| crystal | space group | method | remark | result | experiment |
|---|---|---|---|---|---|
| ordered Mg2Si0.75Ge0.25 | #221 | PET-OMat-S (machine-learned potential) | - | modulus of rigidity (Hill average) 44.82 GPa; Hill Young's modulus EH 108.3 GPa; Γ-point frequency of the computational cell's topmost phonon branch 321.4 1/cm; alloy formation enthalpy from the Fm-3m parent compounds Mg2Si and Mg2Ge -0.557 meV atom⁻¹; Poisson's ratio νH in the Hill approximation 0.208; polycrystalline longitudinal sound velocity 7.347 km s⁻¹ | - |
| ordered Si0.5Ge0.4Sn0.1 | #44 | DFT (PBE) | - | modulus of rigidity (Hill average) 48.54 GPa; Hill Young's modulus EH 118.0 GPa; Poisson's ratio νH in the Hill approximation 0.216; Vickers hardness (empirical model) 7.330 GPa | - |
| Hf5C2N3 | #166 | PET-OMAD-S (machine-learned potential) | - | modulus of rigidity (Hill average) 166.6 GPa; Hill Young's modulus EH 408.6 GPa; elastic stiffness constant C11 462.3 GPa; elastic stiffness constant C12 130.4 GPa; elastic stiffness constant C13 156.9 GPa; elastic stiffness constant C33 428.0 GPa | - |
| TiZrSrBaO6 | #216 | DFT (PBE) | - | modulus of rigidity (Hill average) 93.44 GPa; Hill Young's modulus EH 234.3 GPa; Γ-point frequency of the computational cell's topmost phonon branch 779.4 1/cm; Poisson's ratio νH in the Hill approximation 0.254; polycrystalline longitudinal sound velocity 7.120 km s⁻¹; polycrystalline shear wave velocity 4.090 km s⁻¹ | - |
| Ga3InPSb3 | #8 | MACE-MPA-0 (machine-learned potential) | - | modulus of rigidity (Hill average) 23.80 GPa; Hill Young's modulus EH 61.29 GPa; Γ-point frequency of the computational cell's topmost phonon branch 304.1 1/cm; alloy formation enthalpy from the Cm parent compounds In4PSb3 and Ga4PSb3 21.49 meV atom⁻¹ | - |
| Zn2SrSi2 | #44 | MACE-MPA-0 (machine-learned potential) | - | modulus of rigidity (Hill average) 23.48 GPa; Hill Young's modulus EH 61.96 GPa | - |
| AuAg4Eu | #65 | MACE-MPA-0 (machine-learned potential) | - | modulus of rigidity (Hill average) 25.79 GPa; Hill Young's modulus EH 68.28 GPa; Γ-point frequency of the computational cell's topmost phonon branch 169.9 1/cm; alloy formation enthalpy from the P6/mmm parent compounds EuAu5 and EuAg5 -16.55 meV atom⁻¹; Poisson's ratio νH in the Hill approximation 0.324; polycrystalline longitudinal sound velocity 3.175 km s⁻¹ | - |
| Sn2NBr | #31 | PET-MAD-S 1.6+D3(BJ) (machine-learned potential) | - | modulus of rigidity (Hill average) 21.91 GPa; Hill Young's modulus EH 52.28 GPa; Poisson's ratio νH in the Hill approximation 0.193 | - |
| ordered W0.5Mo0.5O2 | #65 | PET-OMAD-S (machine-learned potential) | - | modulus of rigidity (Hill average) 128.6 GPa; Hill Young's modulus EH 334.2 GPa; Poisson's ratio νH in the Hill approximation 0.299; polycrystalline longitudinal sound velocity 7.173 km s⁻¹; polycrystalline shear wave velocity 3.840 km s⁻¹; Debye temperature (elastic) 575.7 K | - |
| PtHfSi2 | #26 | MACE-MPA-0 (machine-learned potential) | doubtful: it relaxed to a cell whose proportions differ from the given one's by over 8% | modulus of rigidity (Hill average) 49.61 GPa; Hill Young's modulus EH 131.2 GPa; Poisson's ratio νH in the Hill approximation 0.323; polycrystalline longitudinal sound velocity 4.189 km s⁻¹; polycrystalline shear wave velocity 2.144 km s⁻¹; Debye temperature (elastic) 280.7 K | - |
| K2S | #225 | PET-OMat-S+D3(BJ) (machine-learned potential) | - | modulus of rigidity (Hill average) 8.60 GPa; Hill Young's modulus EH 22.66 GPa; elastic stiffness constant C11 34.28 GPa; elastic stiffness constant C12 13.85 GPa; elastic stiffness constant C44 7.67 GPa; Poisson's ratio νH in the Hill approximation 0.317 | - |
| FeCoPdNi | Pmmm | EAM (force field) | - | modulus of rigidity (Hill average) 52.63 GPa; Hill Young's modulus EH 141.9 GPa; Poisson's ratio νH in the Hill approximation 0.348 | - |
| ZrHf5 | #187 | PET-OMAD-S (machine-learned potential) | - | modulus of rigidity (Hill average) 45.22 GPa; Hill Young's modulus EH 118.1 GPa; Γ-point frequency of the computational cell's topmost phonon branch 171.1 1/cm; mixing energy relative to Zr and Hf in the P6/mmm structure -7.794 meV atom⁻¹ | - |
| ordered Mg0.8Zn0.2O | #71 | rigid-ion Morse (force field) | - | modulus of rigidity (Hill average) 103.1 GPa; Hill Young's modulus EH 257.8 GPa; Poisson's ratio νH in the Hill approximation 0.251; polycrystalline longitudinal sound velocity 8.515 km s⁻¹; polycrystalline shear wave velocity 4.913 km s⁻¹; Debye temperature (elastic) 768.6 K | - |
| Mg4Cs8SbAs3I4 | #1 | PET-OMAD-S (machine-learned potential) | - | modulus of rigidity (Hill average) 4.53 GPa; Hill Young's modulus EH 12.04 GPa; Γ-point frequency of the computational cell's topmost phonon branch 326.6 1/cm; alloy formation enthalpy from the Ima2 parent compounds Cs2MgAsI and Cs2MgSbI -0.202 meV atom⁻¹ | - |
| BeZn3O4 | Cm | DFT (PBE) | - | modulus of rigidity (Hill average) 48.71 GPa; Hill Young's modulus EH 130.7 GPa | - |
| Nb4Li3NaO12 | #146 | SevenNet-l3i5 (machine-learned potential) | - | modulus of rigidity (Hill average) 32.35 GPa; Hill Young's modulus EH 85.19 GPa; Γ-point frequency of the computational cell's topmost phonon branch 766.6 1/cm; alloy formation enthalpy from the R-3 parent compounds LiNbO3 and NaNbO3 5.150 meV atom⁻¹; Poisson's ratio νH in the Hill approximation 0.317; polycrystalline longitudinal sound velocity 5.386 km s⁻¹ | - |
| Mo3SeS5 | #8 | MACE-MPA-0+D3(BJ) (machine-learned potential) | - | modulus of rigidity (Hill average) 46.04 GPa; Hill Young's modulus EH 114.8 GPa | - |
| HfNbZr2Ti2N6 | Amm2 | PET-MAD-S 1.6 (machine-learned potential) | - | modulus of rigidity (Hill average) 113.3 GPa; Hill Young's modulus EH 290.7 GPa; Γ-point frequency of the computational cell's topmost phonon branch 612.2 1/cm; alloy formation enthalpy from the I4mm parent compounds HfZrTiN3 and NbZrTiN3 2.535 meV atom⁻¹ | - |
| GaIn3TeSe3 | #8 | SevenNet-0+D3(BJ) (machine-learned potential) | - | modulus of rigidity (Hill average) 10.98 GPa; Hill Young's modulus EH 29.15 GPa | - |
| NiPdSi | #156 | SevenNet-0 (machine-learned potential) | - | modulus of rigidity (Hill average) 18.76 GPa; Hill Young's modulus EH 53.79 GPa; elastic stiffness constant C11 216.2 GPa; elastic stiffness constant C12 192.4 GPa; elastic stiffness constant C13 125.0 GPa; elastic stiffness constant C33 112.1 GPa | - |
| In3AlP2AsSb | #25 | PET-OMat-S (machine-learned potential) | - | modulus of rigidity (Hill average) 28.60 GPa; Hill Young's modulus EH 72.71 GPa; Γ-point frequency of the computational cell's topmost phonon branch 371.4 1/cm; alloy formation enthalpy from the Pmm2 parent compounds In4P2AsSb and Al4P2AsSb 7.423 meV atom⁻¹; Poisson's ratio νH in the Hill approximation 0.271; Vickers hardness (empirical model) 4.319 GPa | - |
| cubic ZrO2 | - | PET-OMAD-S (machine-learned potential) | - | modulus of rigidity (Hill average) 112.9 GPa; Hill Young's modulus EH 293.7 GPa; Poisson's ratio νH in the Hill approximation 0.300; polycrystalline longitudinal sound velocity 7.915 km s⁻¹; polycrystalline shear wave velocity 4.230 km s⁻¹; Debye temperature (elastic) 636.3 K | Young's modulus = 200 GPa (cubic, ceramic, 293 K), Poisson's ratio = 0.31 (cubic, 298 K); ZrO2 (monoclinic, P21/c): shear modulus = 96.5 GPa; ZrO2 (phase not stated): longitudinal speed of sound = 7020 m/s (ceramic, sample density 5.70 g/cm3), transverse speed of sound = 3660 m/s (ceramic, sample density 5.70 g/cm3) |
| NiFe3P2 | #31 | PET-OMat-S (machine-learned potential) | - | modulus of rigidity (Hill average) 83.51 GPa; Hill Young's modulus EH 221.4 GPa; Poisson's ratio νH in the Hill approximation 0.325; polycrystalline longitudinal sound velocity 6.681 km s⁻¹; polycrystalline shear wave velocity 3.400 km s⁻¹; Debye temperature (elastic) 509.4 K | - |
| Y4AsPS3 | #187 | DFT (PBEsol) | - | modulus of rigidity (Hill average) 32.76 GPa; Hill Young's modulus EH 85.23 GPa; elastic stiffness constant C11 121.6 GPa; elastic stiffness constant C12 64.81 GPa; elastic stiffness constant C13 33.63 GPa; elastic stiffness constant C33 135.8 GPa | - |
| GaIn3Se2S2 | #156 | PET-OMat-S+D3(BJ) (machine-learned potential) | - | modulus of rigidity (Hill average) 15.86 GPa; Hill Young's modulus EH 40.51 GPa; elastic stiffness constant C11 74.04 GPa; elastic stiffness constant C12 23.61 GPa; elastic stiffness constant C13 12.51 GPa; elastic stiffness constant C33 41.80 GPa | - |
| ordered NiGe0.5Si0.5 | #31 | PET-OMat-S (machine-learned potential) | - | modulus of rigidity (Hill average) 56.29 GPa; Hill Young's modulus EH 149.9 GPa | - |
| Mo3WS6Se2 | #6 | PET-OMat-S+D3(BJ) (machine-learned potential) | - | modulus of rigidity (Hill average) 35.52 GPa; Hill Young's modulus EH 88.03 GPa; Poisson's ratio νH in the Hill approximation 0.239 | - |
| L10 PtPd | #123 | MACE-MPA-0 (machine-learned potential) | - | modulus of rigidity (Hill average) 59.30 GPa; Hill Young's modulus EH 162.2 GPa; mixing energy relative to Pt and Pd in the Fm-3m structure -32.47 meV atom⁻¹; Poisson's ratio νH in the Hill approximation 0.367; polycrystalline longitudinal sound velocity 4.175 km s⁻¹; polycrystalline shear wave velocity 1.912 km s⁻¹ | - |
| NiAs2 | #225 | PET-OMat-S (machine-learned potential) | - | modulus of rigidity (Hill average) 32.24 GPa; Hill Young's modulus EH 88.74 GPa; elastic stiffness constant C11 180.8 GPa; elastic stiffness constant C12 89.03 GPa; elastic stiffness constant C44 25.38 GPa; Poisson's ratio νH in the Hill approximation 0.376 | - |
| K4CdP2 | R-3m | PET-OMat-S (machine-learned potential) | - | modulus of rigidity (Hill average) 7.84 GPa; Hill Young's modulus EH 20.21 GPa; elastic stiffness constant C11 27.91 GPa; elastic stiffness constant C12 8.80 GPa; elastic stiffness constant C13 8.64 GPa; elastic stiffness constant C33 36.68 GPa | - |
| In3AlSbAs3 | #160 | MACE-MPA-0 (machine-learned potential) | - | modulus of rigidity (Hill average) 21.84 GPa; Hill Young's modulus EH 57.50 GPa; Γ-point frequency of the computational cell's topmost phonon branch 306.8 1/cm; alloy formation enthalpy from the P-43m parent compounds AlIn3As4 and AlIn3Sb4 16.17 meV atom⁻¹; Poisson's ratio νH in the Hill approximation 0.317; Vickers hardness (empirical model) 3.298 GPa | - |